With DFT-PBEsol, we obtain for Sc2SSe2 [Immm] a θD^el of 346.0 K and a harmonic average of the effective mass of holes over crystal directions of 0.291 m₀. Calculations on Ti3Ir2NiInAl2 [Amm2] with DFT-PBEsol yield a θD^el of 408.6 K. Calculations on CdPb3Se4 [Pm-3m] with PET-OMat-S (machine-learned potential) yield a θD^el of 191.9 K. With SG4, we obtain for FrScS2 [P63/mmc] a θD^el of 266.6 K. With DFT-PBEsol, we obtain for HfTi2Au2NiAl3 [Amm2] a θD^el of 334.2 K. Calculations on ZrWTi2Si4 [Pm] with DFT-PBEsol yield a θD^el of 511.5 K. Calculations on ZrSi4C2Ge3 [Imm2] with DFT-PBEsol yield a θD^el of 418.1 K. Calculations on In2Ga3BSb6 [Pmm2] with PET-MAD-S 1.6 (machine-learned potential) yield a θD^el of 244.2 K.